Simulation summary

Formula	Space group	Method	net magnetic moment μ [μB/atom]
Ba₅Hg₃Pb₃	P6̄m2, #187	DFT-PBE	0.0
Cr2Ir2C	R-3m	DFT-r2SCAN	0.0
CdIn2Se4	P-42m	r2SCAN+rVV10	0.0
CeRhSb	P6₃mc, #186	DFT-r2SCAN	0.0